formula	symmetry	system	theory	remark	result
tetragonal InKTe$_{2}$ (100)	I4/mcm	8.6 Å thick film	HISS+SOC	-	IP 6.00 eV
trigonal Ce$_{2}$O$_{2}$S (11$\bar{2}$0)	P$\bar{3}$m1	3.9 Å thick film	PBEsol	-	surface energy per unit area 1.02 J m-2
CaSiN2	I-42d	(110) surface, 9.2 Å film	PET-OMat-S (machine-learned potential)	-	surface energy per unit area 1.40 J m-2
tetragonal HgCs$_{2}$F$_{4}$ (001)	I4/mmm	21.4 Å thick film	r²SCAN	-	electron affinity 2.69 eV
tetragonal GaCoRuV	P4mm	-	PBEsol	-	electronic DOS in a window of about ±0.2 eV centered on the Fermi energy 0.864 states/eV per atom; ⟨v$_{F}$⟩ 1.699 10⁵ m/s; spin polarization ratio near the Fermi energy 30.35 %; VRH shear modulus G 81.50 GPa; modulus of elasticity (Hill average) 216.9 GPa; stiffness matrix element C11 293.3 GPa
Ru4Rh3Co5	P3m1	Pd substituting for Ru (site 1 of 4), 25% Pd	revTPSS	-	electronic DOS in a window of about ±0.4 eV centered on the Fermi energy 1.218 states/eV per atom; spin polarization ratio near the Fermi energy -3.73 %; cell spin magnetic moment 8.697 Bohr magnetons; largest atomic spin magnetic moment 1.804 Bohr magnetons
Ni$_{3}$La$_{3}$Ge$_{2}$	-	(001) surface slab, slab thickness of about 8 Å, indexed in the ordered cell, La atoms nearest the surface replaced with Y	PBEsol	-	WF 4.16 eV
monoclinic Nb$_{2}$ScO$_{6}$	P2$_{1}$/c	-	HSE06	doubtful: it includes the strain energy of another functional's geometry	formation energy from the elements -2.96 eV per atom
cubic NiCdCs$_{2}$F$_{6}$	Fm$\bar{3}$m	Zn$_\text{Cd}$, 1 of 4 replaced	PBEsol+DMFT	not the ground state	largest persistent d-electron local moment in the paramagnet 1.936 Bohr magnetons; largest equal-time local magnetic moment of any d shell 1.952 Bohr magnetons
rhombohedral ZrYPSe (11$\bar{2}$0)	R3m	7.5 Å thick film	LDA	-	electronic DOS in a window of about ±0.2 eV centered on the Fermi energy 0.561 states/eV per atom
orthorhombic KH$_{2}$N	P2$_{1}$2$_{1}$2	-	HSE06	-	calculated largest E$_{g}$ near the Fermi energy 3.637 eV; calculated highest occupied to lowest unoccupied eigenvalue gap 3.637 eV
GaAlNAs	Pmn21	(110) surface, 12.6 Å film	PBEsol	-	surface energy per unit area 0.89 J m-2
tetragonal AgMg$_{2}$Ca$_{3}$	P4/mmm	Mn$_\text{Mg}$, 1 of 8 replaced	vdW-DF-cx	doubtful: it includes the strain energy of another functional's geometry	substitution energy 1.71 eV
triclinic TaBiO$_{4}$	P$\bar{1}$	K$_\text{Bi}$ (site 2 of 2), 1 of 4 replaced	HSE06	-	lattice constant a 5.433 angstrom; b 7.989 angstrom; c-axis length 7.639 angstrom; doped-site bond distance d$_{avg}$, averaged over the 7 nearest neighbours 2.695 angstrom; relative variation of the volume per atom -1.254 %
MgVO3	Cmcm	(010) surface, 15.2 Å film	r²SCAN	-	electron affinity 3.75 eV
hexagonal InNi$_{2}$Co$_{2}$Sb	P$\bar{6}$m2	-	r²SCAN	not the ground state	electronic DOS in a window of about ±0.4 eV centered on the Fermi energy 0.573 states/eV per atom; spin polarization ratio near the Fermi energy -43.31 %; largest atomic spin magnetic moment 1.640 Bohr magnetons